Relaxed structures from a DFT study of Ni(CO) adsorbed on Si-terminated NiSi2(111) precovered with 15.6 Ni per nm²

They can include metastable forms and reference structures, such as a clean host or a free molecule. Learned potentials proposed many of the starting structures, and made any amorphous part.

A slab (CNi55OSi72), relaxed in rev-vdW-DF2 with the first 54 atoms held:
129
Lattice="11.5344 0 0 -5.7672 9.9891 0 0 0 30" pbc="T T F"
Si 0 2.22 6
Si 3.845 2.22 6
Si 7.69 2.22 6
Si -1.922 5.55 6
Si 1.922 5.55 6
Si 5.767 5.55 6
Si -3.845 8.879 6
Si 0 8.879 6
Si 3.845 8.879 6
Ni 1.922 1.11 6.785
Ni 5.767 1.11 6.785
Ni 9.612 1.11 6.785
Ni 0 4.44 6.785
Ni 3.845 4.44 6.785
Ni 7.69 4.44 6.785
Ni -1.922 7.769 6.785
Ni 1.922 7.769 6.785
Ni 5.767 7.769 6.785
Si 0 0 7.57
Si 3.845 0 7.57
Si 7.69 0 7.57
Si -1.922 3.33 7.57
Si 1.922 3.33 7.57
Si 5.767 3.33 7.57
Si -3.845 6.659 7.57
Si 0 6.659 7.57
Si 3.845 6.659 7.57
Si 1.922 1.11 9.139
Si 5.767 1.11 9.139
Si 9.612 1.11 9.139
Si 0 4.44 9.139
Si 3.845 4.44 9.139
Si 7.69 4.44 9.139
Si -1.922 7.769 9.139
Si 1.922 7.769 9.139
Si 5.767 7.769 9.139
Ni 0 0 9.924
Ni 3.845 0 9.924
Ni 7.69 0 9.924
Ni -1.922 3.33 9.924
Ni 1.922 3.33 9.924
Ni 5.767 3.33 9.924
Ni -3.845 6.659 9.924
Ni 0 6.659 9.924
Ni 3.845 6.659 9.924
Si 0 2.22 10.709
Si 3.845 2.22 10.709
Si 7.69 2.22 10.709
Si -1.922 5.55 10.709
Si 1.922 5.55 10.709
Si 5.767 5.55 10.709
Si -3.845 8.879 10.709
Si 0 8.879 10.709
Si 3.845 8.879 10.709
Si -1.913 3.324 12.282
Si 1.938 3.322 12.283
Si 5.779 3.321 12.293
Si -3.831 6.653 12.293
Si 0.011 6.654 12.29
Si 3.858 6.651 12.281
Si -5.753 9.979 12.283
Si -1.91 9.982 12.283
Si 1.932 9.982 12.29
Ni 0.011 2.213 13.029
Ni 3.853 2.202 13.046
Ni 7.708 2.216 13.043
Ni -1.911 5.535 13.043
Ni 1.944 5.547 13.035
Ni 5.772 5.546 13.041
Ni -3.826 8.88 13.046
Ni 0.004 8.876 13.044
Ni 3.857 8.862 13.035
Si 5.788 1.113 13.935
Si 9.618 1.087 13.917
Si 0.022 4.445 13.917
Si 3.856 4.418 13.926
Si 7.692 4.438 13.932
Si -1.915 7.749 13.935
Si 1.924 7.768 13.923
Si 5.791 7.77 13.926
Si 1.929 1.106 13.958
Si -0.034 2.239 15.33
Si 3.854 2.176 15.401
Si 7.732 2.237 15.41
Si -1.917 5.503 15.41
Si 1.973 5.558 15.385
Si 5.75 5.558 15.39
Si 3.863 8.83 15.385
Si -3.803 8.893 15.402
Si -0.017 8.888 15.396
Ni 9.611 1.046 16.16
Ni 1.88 1.134 16.228
Ni 5.822 1.122 16.177
Ni 3.869 4.389 16.168
Ni 0.055 4.471 16.16
Ni 7.657 4.458 16.178
Ni -1.906 7.714 16.177
Ni 1.906 7.778 16.163
Ni 5.822 7.772 16.168
Ni -0.063 2.255 17.498
Ni 3.838 2.161 17.624
Ni 7.775 2.255 17.642
Ni -1.91 5.457 17.642
Ni 1.961 5.558 17.605
Ni 5.747 5.56 17.611
Ni 3.856 8.84 17.605
Ni -3.799 8.913 17.624
Ni -0.011 8.884 17.615
Si 0.02 0.009 18.06
Si 7.709 0 18.082
Si 1.924 3.307 18.056
Si 5.779 3.32 18.076
Si 0.009 6.642 18.084
Si -3.832 6.653 18.075
Si 3.857 6.651 18.313
Si -1.895 9.972 18.341
Si -1.902 3.317 18.613
Ni 5.81 1.123 18.72
Ni 9.649 1.067 18.744
Ni 0.055 4.427 18.744
Ni 3.846 4.403 18.719
Ni -1.913 7.724 18.72
Ni 1.916 7.772 18.726
Ni 5.798 7.785 18.719
Ni 7.666 4.453 18.75
Ni 1.929 1.106 18.896
Ni 0.06 2.183 19.842
C 1.491 1.361 20.731
O 1.87 1.144 21.817

A slab (CNi55OSi72), relaxed in rev-vdW-DF2 with the first 54 atoms held:
129
Lattice="11.5344 0 0 -5.7672 9.9891 0 0 0 30" pbc="T T F"
Si 0 2.22 6
Si 3.845 2.22 6
Si 7.69 2.22 6
Si -1.922 5.55 6
Si 1.922 5.55 6
Si 5.767 5.55 6
Si -3.845 8.879 6
Si 0 8.879 6
Si 3.845 8.879 6
Ni 1.922 1.11 6.785
Ni 5.767 1.11 6.785
Ni 9.612 1.11 6.785
Ni 0 4.44 6.785
Ni 3.845 4.44 6.785
Ni 7.69 4.44 6.785
Ni -1.922 7.769 6.785
Ni 1.922 7.769 6.785
Ni 5.767 7.769 6.785
Si 0 0 7.57
Si 3.845 0 7.57
Si 7.69 0 7.57
Si -1.922 3.33 7.57
Si 1.922 3.33 7.57
Si 5.767 3.33 7.57
Si -3.845 6.659 7.57
Si 0 6.659 7.57
Si 3.845 6.659 7.57
Si 1.922 1.11 9.139
Si 5.767 1.11 9.139
Si 9.612 1.11 9.139
Si 0 4.44 9.139
Si 3.845 4.44 9.139
Si 7.69 4.44 9.139
Si -1.922 7.769 9.139
Si 1.922 7.769 9.139
Si 5.767 7.769 9.139
Ni 0 0 9.924
Ni 3.845 0 9.924
Ni 7.69 0 9.924
Ni -1.922 3.33 9.924
Ni 1.922 3.33 9.924
Ni 5.767 3.33 9.924
Ni -3.845 6.659 9.924
Ni 0 6.659 9.924
Ni 3.845 6.659 9.924
Si 0 2.22 10.709
Si 3.845 2.22 10.709
Si 7.69 2.22 10.709
Si -1.922 5.55 10.709
Si 1.922 5.55 10.709
Si 5.767 5.55 10.709
Si -3.845 8.879 10.709
Si 0 8.879 10.709
Si 3.845 8.879 10.709
Si -1.909 3.322 12.289
Si 1.932 3.324 12.283
Si 5.783 3.325 12.283
Si -3.833 6.653 12.289
Si 0.014 6.652 12.288
Si 3.858 6.654 12.287
Si -5.756 9.981 12.287
Si -1.911 9.978 12.283
Si 1.936 9.982 12.288
Ni 0.013 2.211 13.041
Ni 3.858 2.212 13.029
Ni 7.701 2.214 13.041
Ni -1.909 5.542 13.037
Ni 1.937 5.543 13.041
Ni 5.778 5.542 13.041
Ni -3.833 8.874 13.041
Ni 0.011 8.873 13.041
Ni 3.858 8.872 13.041
Si 1.931 1.102 13.928
Si 5.783 1.101 13.928
Si 9.622 1.104 13.93
Si 0.015 4.431 13.926
Si 3.856 4.436 13.928
Si 7.701 4.434 13.926
Si -1.912 7.762 13.926
Si 1.932 7.764 13.93
Si 5.782 7.761 13.931
Si 3.862 2.21 15.335
Si 0.01 2.213 15.396
Si 7.701 2.221 15.396
Si -1.904 5.539 15.386
Si 1.933 5.544 15.396
Si 5.782 5.536 15.397
Si -3.826 8.873 15.397
Si 0.005 8.868 15.396
Si 3.863 8.869 15.392
Ni 1.94 1.105 16.176
Ni 5.79 1.097 16.176
Ni 9.624 1.099 16.171
Ni 0.016 4.43 16.167
Ni 3.858 4.428 16.176
Ni 7.715 4.439 16.168
Ni -1.909 7.748 16.167
Ni 1.938 7.765 16.17
Ni 5.793 7.754 16.171
Ni 3.864 2.209 17.535
Ni 0.024 2.213 17.619
Ni 7.687 2.222 17.619
Ni -1.906 5.54 17.605
Ni 1.94 5.532 17.619
Ni 5.773 5.523 17.621
Ni -3.82 8.888 17.621
Ni -0.003 8.88 17.619
Ni 3.863 8.869 17.609
Si -3.834 6.654 18.136
Si 1.938 9.98 18.133
Si -1.909 3.319 18.158
Si 1.941 3.319 18.222
Si 0.017 6.654 18.159
Si 3.859 6.652 18.169
Si -5.754 9.981 18.17
Si 5.776 3.319 18.264
Si -1.908 9.987 18.261
Ni 9.621 1.103 18.727
Ni 0.007 4.435 18.734
Ni 7.711 4.44 18.735
Ni -1.912 7.751 18.735
Ni 1.933 7.765 18.727
Ni 5.785 7.759 18.726
Ni 1.934 1.108 18.771
Ni 5.787 1.098 18.771
Ni 3.852 4.431 18.771
Ni 3.864 2.209 19.844
C 3.861 2.204 21.591
O 3.859 2.199 22.743

A slab (CNi55OSi72), relaxed in rev-vdW-DF2 with the first 54 atoms held:
129
Lattice="11.5344 0 0 -5.7672 9.9891 0 0 0 30" pbc="T T F"
Si 0 2.22 6
Si 3.845 2.22 6
Si 7.69 2.22 6
Si -1.922 5.55 6
Si 1.922 5.55 6
Si 5.767 5.55 6
Si -3.845 8.879 6
Si 0 8.879 6
Si 3.845 8.879 6
Ni 1.922 1.11 6.785
Ni 5.767 1.11 6.785
Ni 9.612 1.11 6.785
Ni 0 4.44 6.785
Ni 3.845 4.44 6.785
Ni 7.69 4.44 6.785
Ni -1.922 7.769 6.785
Ni 1.922 7.769 6.785
Ni 5.767 7.769 6.785
Si 0 0 7.57
Si 3.845 0 7.57
Si 7.69 0 7.57
Si -1.922 3.33 7.57
Si 1.922 3.33 7.57
Si 5.767 3.33 7.57
Si -3.845 6.659 7.57
Si 0 6.659 7.57
Si 3.845 6.659 7.57
Si 1.922 1.11 9.139
Si 5.767 1.11 9.139
Si 9.612 1.11 9.139
Si 0 4.44 9.139
Si 3.845 4.44 9.139
Si 7.69 4.44 9.139
Si -1.922 7.769 9.139
Si 1.922 7.769 9.139
Si 5.767 7.769 9.139
Ni 0 0 9.924
Ni 3.845 0 9.924
Ni 7.69 0 9.924
Ni -1.922 3.33 9.924
Ni 1.922 3.33 9.924
Ni 5.767 3.33 9.924
Ni -3.845 6.659 9.924
Ni 0 6.659 9.924
Ni 3.845 6.659 9.924
Si 0 2.22 10.709
Si 3.845 2.22 10.709
Si 7.69 2.22 10.709
Si -1.922 5.55 10.709
Si 1.922 5.55 10.709
Si 5.767 5.55 10.709
Si -3.845 8.879 10.709
Si 0 8.879 10.709
Si 3.845 8.879 10.709
Si -1.908 3.324 12.289
Si 1.934 3.324 12.286
Si 5.777 3.323 12.285
Si -3.833 6.653 12.283
Si 0.011 6.652 12.286
Si 3.856 6.654 12.287
Si -5.755 9.984 12.283
Si -1.915 9.98 12.295
Si 1.933 9.982 12.286
Ni 0.019 2.213 13.041
Ni 3.854 2.219 13.041
Ni 7.696 2.211 13.036
Ni -1.909 5.548 13.04
Ni 1.93 5.541 13.039
Ni 5.783 5.544 13.038
Ni -3.846 8.866 13.047
Ni 0.015 8.867 13.04
Ni 3.86 8.878 13.038
Si 1.938 1.094 13.932
Si 5.77 1.098 13.925
Si 9.626 1.119 13.917
Si 0.003 4.43 13.928
Si 3.856 4.442 13.926
Si 7.714 4.428 13.919
Si -1.918 7.771 13.932
Si 1.942 7.76 13.924
Si 5.771 7.759 13.959
Si 0.045 2.204 15.397
Si 3.855 2.224 15.393
Si 7.676 2.197 15.387
Si 1.903 5.526 15.389
Si 5.82 5.514 15.372
Si -1.905 5.571 15.397
Si -3.861 8.857 15.405
Si 0.018 8.863 15.393
Si 3.854 8.922 15.372
Ni 1.963 1.077 16.176
Ni 5.757 1.085 16.168
Ni 9.632 1.151 16.16
Ni -0.008 4.417 16.171
Ni 7.75 4.405 16.161
Ni 3.863 4.464 16.168
Ni 1.972 7.746 16.165
Ni 5.73 7.727 16.229
Ni -1.918 7.787 16.176
Si 3.868 6.659 17.544
Ni 0.033 2.205 17.622
Ni 3.854 2.239 17.611
Ni 7.677 2.196 17.608
Ni 1.904 5.523 17.623
Ni 5.832 5.514 17.585
Ni -1.904 5.565 17.621
Ni -3.883 8.842 17.632
Ni 0.03 8.855 17.61
Ni 3.862 8.933 17.586
Si -1.908 3.324 18.085
Si -1.919 9.978 18.065
Si 1.947 3.317 18.235
Si 5.77 3.309 18.216
Si -3.825 6.649 18.225
Si 0.015 6.663 18.232
Si -5.753 9.987 18.233
Si 1.919 9.976 18.212
Ni 1.95 1.091 18.733
Ni 5.754 1.087 18.732
Ni 9.613 1.121 18.721
Ni 0.004 4.426 18.74
Ni 7.713 4.414 18.72
Ni 3.863 4.486 18.72
Ni 1.985 7.738 18.715
Ni -1.912 7.785 18.735
Ni 5.754 7.745 18.843
Ni 3.836 6.639 19.756
C 5.309 7.455 20.617
O 5.605 7.601 21.742

A slab (CNi55OSi72), relaxed in rev-vdW-DF2 with the first 54 atoms held:
129
Lattice="11.5344 0 0 -5.7672 9.9891 0 0 0 30" pbc="T T F"
Si 0 2.22 6
Si 3.845 2.22 6
Si 7.69 2.22 6
Si -1.922 5.55 6
Si 1.922 5.55 6
Si 5.767 5.55 6
Si -3.845 8.879 6
Si 0 8.879 6
Si 3.845 8.879 6
Ni 1.922 1.11 6.785
Ni 5.767 1.11 6.785
Ni 9.612 1.11 6.785
Ni 0 4.44 6.785
Ni 3.845 4.44 6.785
Ni 7.69 4.44 6.785
Ni -1.922 7.769 6.785
Ni 1.922 7.769 6.785
Ni 5.767 7.769 6.785
Si 0 0 7.57
Si 3.845 0 7.57
Si 7.69 0 7.57
Si -1.922 3.33 7.57
Si 1.922 3.33 7.57
Si 5.767 3.33 7.57
Si -3.845 6.659 7.57
Si 0 6.659 7.57
Si 3.845 6.659 7.57
Si 1.922 1.11 9.139
Si 5.767 1.11 9.139
Si 9.612 1.11 9.139
Si 0 4.44 9.139
Si 3.845 4.44 9.139
Si 7.69 4.44 9.139
Si -1.922 7.769 9.139
Si 1.922 7.769 9.139
Si 5.767 7.769 9.139
Ni 0 0 9.924
Ni 3.845 0 9.924
Ni 7.69 0 9.924
Ni -1.922 3.33 9.924
Ni 1.922 3.33 9.924
Ni 5.767 3.33 9.924
Ni -3.845 6.659 9.924
Ni 0 6.659 9.924
Ni 3.845 6.659 9.924
Si 0 2.22 10.709
Si 3.845 2.22 10.709
Si 7.69 2.22 10.709
Si -1.922 5.55 10.709
Si 1.922 5.55 10.709
Si 5.767 5.55 10.709
Si -3.845 8.879 10.709
Si 0 8.879 10.709
Si 3.845 8.879 10.709
Si -1.907 3.325 12.283
Si 1.936 3.322 12.288
Si 5.777 3.324 12.283
Si -3.832 6.654 12.287
Si 0.012 6.653 12.289
Si 3.858 6.652 12.289
Si -5.754 9.982 12.288
Si -1.911 9.981 12.287
Si 1.934 9.978 12.283
Ni 0.011 2.214 13.041
Ni 3.858 2.211 13.041
Ni 7.703 2.212 13.029
Ni -1.912 5.542 13.041
Ni 1.936 5.542 13.037
Ni 5.782 5.543 13.041
Ni -3.832 8.872 13.041
Ni 0.012 8.874 13.041
Ni 3.856 8.873 13.041
Si 1.932 1.104 13.93
Si 5.776 1.102 13.928
Si 9.628 1.101 13.928
Si 0.011 4.434 13.926
Si 3.859 4.431 13.926
Si 7.701 4.436 13.928
Si -1.908 7.761 13.931
Si 1.933 7.763 13.926
Si 5.777 7.764 13.93
Si 7.707 2.21 15.335
Si 0.012 2.221 15.396
Si 3.855 2.214 15.396
Si -1.908 5.537 15.397
Si 1.94 5.539 15.386
Si 5.778 5.544 15.396
Si -3.827 8.869 15.392
Si 0.019 8.873 15.397
Si 3.849 8.868 15.396
Ni 1.935 1.099 16.17
Ni 5.784 1.105 16.176
Ni 9.635 1.097 16.176
Ni 0.025 4.439 16.168
Ni 3.861 4.431 16.167
Ni 7.703 4.427 16.176
Ni 1.936 7.748 16.168
Ni -1.897 7.755 16.171
Ni 5.782 7.765 16.171
Ni 7.708 2.209 17.535
Ni -0.002 2.222 17.619
Ni 3.868 2.214 17.619
Ni -1.917 5.524 17.621
Ni 1.938 5.54 17.605
Ni 5.785 5.532 17.619
Ni -3.827 8.869 17.609
Ni 0.025 8.888 17.621
Ni 3.841 8.881 17.619
Si 0.01 6.654 18.136
Si -5.752 9.98 18.133
Si 1.936 3.319 18.159
Si 5.786 3.319 18.222
Si -3.831 6.652 18.17
Si 3.861 6.654 18.157
Si -1.909 9.981 18.168
Si -1.914 3.319 18.261
Si 1.936 9.987 18.264
Ni 1.932 1.103 18.726
Ni 0.021 4.44 18.735
Ni 3.852 4.436 18.734
Ni -1.905 7.759 18.726
Ni 1.933 7.751 18.735
Ni 5.777 7.765 18.727
Ni 5.778 1.108 18.771
Ni 9.632 1.099 18.771
Ni 7.697 4.431 18.77
Ni 7.707 2.21 19.844
C 7.703 2.212 21.591
O 7.7 2.214 22.743

A slab (CNi55OSi72), relaxed in rev-vdW-DF2 with the first 54 atoms held:
129
Lattice="11.5344 0 0 -5.7672 9.9891 0 0 0 30" pbc="T T F"
Si 0 2.22 6
Si 3.845 2.22 6
Si 7.69 2.22 6
Si -1.922 5.55 6
Si 1.922 5.55 6
Si 5.767 5.55 6
Si -3.845 8.879 6
Si 0 8.879 6
Si 3.845 8.879 6
Ni 1.922 1.11 6.785
Ni 5.767 1.11 6.785
Ni 9.612 1.11 6.785
Ni 0 4.44 6.785
Ni 3.845 4.44 6.785
Ni 7.69 4.44 6.785
Ni -1.922 7.769 6.785
Ni 1.922 7.769 6.785
Ni 5.767 7.769 6.785
Si 0 0 7.57
Si 3.845 0 7.57
Si 7.69 0 7.57
Si -1.922 3.33 7.57
Si 1.922 3.33 7.57
Si 5.767 3.33 7.57
Si -3.845 6.659 7.57
Si 0 6.659 7.57
Si 3.845 6.659 7.57
Si 1.922 1.11 9.139
Si 5.767 1.11 9.139
Si 9.612 1.11 9.139
Si 0 4.44 9.139
Si 3.845 4.44 9.139
Si 7.69 4.44 9.139
Si -1.922 7.769 9.139
Si 1.922 7.769 9.139
Si 5.767 7.769 9.139
Ni 0 0 9.924
Ni 3.845 0 9.924
Ni 7.69 0 9.924
Ni -1.922 3.33 9.924
Ni 1.922 3.33 9.924
Ni 5.767 3.33 9.924
Ni -3.845 6.659 9.924
Ni 0 6.659 9.924
Ni 3.845 6.659 9.924
Si 0 2.22 10.709
Si 3.845 2.22 10.709
Si 7.69 2.22 10.709
Si -1.922 5.55 10.709
Si 1.922 5.55 10.709
Si 5.767 5.55 10.709
Si -3.845 8.879 10.709
Si 0 8.879 10.709
Si 3.845 8.879 10.709
Si -1.909 3.32 12.291
Si 1.934 3.32 12.29
Si 5.779 3.32 12.282
Si -3.832 6.656 12.283
Si 0.012 6.654 12.281
Si 3.855 6.656 12.283
Si -5.755 9.983 12.283
Si -1.912 9.983 12.292
Si 1.937 9.983 12.292
Ni 0.013 2.204 13.044
Ni 3.864 2.216 13.043
Ni 7.695 2.216 13.043
Ni -1.903 5.549 13.035
Ni 1.926 5.548 13.035
Ni 5.779 5.541 13.029
Ni -3.844 8.875 13.047
Ni 0.013 8.864 13.041
Ni 3.868 8.875 13.046
Si 1.948 1.107 13.934
Si 5.779 1.092 13.934
Si 9.611 1.109 13.935
Si 0.01 4.423 13.923
Si 3.839 4.436 13.917
Si 7.718 4.435 13.917
Si -1.924 7.771 13.925
Si 1.948 7.769 13.926
Si 5.778 7.757 13.957
Si 5.782 5.488 15.329
Si 0.017 2.182 15.396
Si 3.896 2.228 15.41
Si 7.662 2.225 15.41
Si -1.878 5.568 15.384
Si 1.901 5.564 15.384
Si 0.016 8.838 15.389
Si -3.868 8.885 15.401
Si 3.889 8.889 15.401
Ni 5.781 1.042 16.179
Ni 1.982 1.12 16.177
Ni 9.593 1.126 16.178
Ni 0.014 4.395 16.163
Ni 3.807 4.446 16.16
Ni 7.763 4.442 16.16
Ni 5.781 7.692 16.227
Ni -1.937 7.789 16.167
Ni 1.973 7.783 16.167
Ni 5.78 5.453 17.497
Ni 0.014 2.186 17.615
Ni 3.929 2.26 17.642
Ni 7.63 2.255 17.642
Ni -1.884 5.561 17.604
Ni 1.907 5.557 17.604
Ni 0.012 8.834 17.61
Ni -3.885 8.881 17.625
Ni 3.909 8.886 17.624
Si 3.874 6.65 18.039
Si -1.918 3.324 18.082
Si 1.946 3.327 18.09
Si 7.684 6.65 18.053
Si -1.911 9.985 18.072
Si 1.937 9.984 18.084
Si 0.013 0.009 18.343
Si 0.014 6.649 18.307
Si 5.781 3.332 18.615
Ni 1.968 1.121 18.718
Ni 5.778 1.063 18.749
Ni 9.592 1.121 18.722
Ni 0.011 4.412 18.725
Ni 3.842 4.478 18.747
Ni 7.721 4.473 18.743
Ni -1.94 7.77 18.722
Ni 1.964 7.769 18.718
Ni 5.777 7.754 18.894
Ni 5.79 5.599 19.84
C 5.775 7.249 20.73
O 5.776 7.685 21.816
